Simulation summary

According to DFT (r2SCAN), Fr2MoCuI6 (space group Fm-3m) (remark: not the ground state; doubtful) has a hole mass (harmonic mean over directions) of 2.041 m_e.
At the Stillinger-Weber (force field) level, ZnHg2S3 (space group Cc, #9) shows a shear modulus (Hill average) of 22.50 GPa, a Young's modulus (Hill average) of 61.07 GPa, a Poisson's ratio (Hill average) of 0.357, a longitudinal speed of sound in a polycrystal of 3.887 km/s, a transverse speed of sound in a polycrystal of 1.832 km/s and an elastic Debye temperature of 215.1 K.
At the hybrid DFT (HSE06) level, CaMgAg (space group I4mm, #107) (remark: without LO-TO splitting) shows a highest zone-center phonon frequency of 228 cm⁻¹.
According to TPSS, Hf3SnS8 (space group P2, #3) (remark: doubtful: it includes the strain energy of another functional's geometry) has a formation energy of -1.19 eV per atom.
At the DFT (r2SCAN) level, ordered Mg0.75Hg0.25O (space group Pmmm, #47) shows a computed smallest direct gap of 1.853 eV.
According to DFT-LDA, LiGaSe2 (space group I-42d, #122) has a formation energy of -0.89 eV per atom.
According to r²SCAN+D3(BJ), RbScO2 (space group I-42d, #122) (under 3 GPa) has an enthalpy relative to the P63/mmc structure of 127.6 meV/atom.
According to DFT (PBEsol), ordered YPdCd0.5Hg0.5Ge2 (space group C222, #21) has a density of states within about 0.4 eV of the Fermi level of 0.266 states/eV per atom and a highest zone-centre vibration of the computed cell of 284.1 cm⁻¹.
At the DFT (r2SCAN) level, Ba2GaO3Cl (space group P4/nmm, #129) (remark: without LO-TO splitting) shows a highest zone-center phonon frequency of 604 cm⁻¹.
According to hybrid DFT (HSE06), MnCo2CuN (space group P4/mmm) (remark: without LO-TO splitting) has a highest zone-center phonon frequency of 727 cm⁻¹.
According to DFT (r2SCAN), Ga2AlBP4 (space group R3m) (remark: doubtful) has a lattice thermal conductivity along the c axis at 300 K of 15.88 W/(m K).
At the DFT (r2SCAN) level, MgPb2S3 (space group Immm, #71) shows a mean electron effective mass of 0.27 electron masses.